DFT results

[HISS] Ag3Pt(11-20) slab in R-3m, no. 166, 5.6 Å slab: work function φ = 4.2 eV
[DFT (PBEsol)] Pd7Sc3 in P-1, no. 2, point defect Cd_Pd (site 4 of 4), 1 out of 21: electronic density of states near the Fermi level (within about 0.4 eV) = 0.312 states/eV per atom
[r2SCAN meta-GGA] Sr2PdIn2 in C2/m: theoretical band gap Eg = 0.0 eV
[rVV10] In4Pb3GeTe4 in Pm: formation energy per atom = -0.1 eV atom⁻¹